1. InGa3GeO8 in P1, neutral O interstitial, 26-atom cell, from the pure elements: LDA formation energy 1.01 eV
2. MoSSe in P-6m2, neutral point defect Se_S, +2% biaxial (0001) strain, 24-atom supercell, elemental reference states: rev-vdW-DF2 formation energy 0.44 eV
3. In3GaPAs3 in R3m, neutral As-on-P antisite, 32-atom cell, from the pure elements: PET-OMat-S (machine-learned potential) formation energy -0.14 eV
4. Mo2GaLiO8 in P-1, neutral point defect V_O (site 6 of 8), 24 atoms per supercell, pure elements as reference: optB86b-vdW (remark: doubtful: it includes the strain energy of another functional's geometry) formation energy 4.83 eV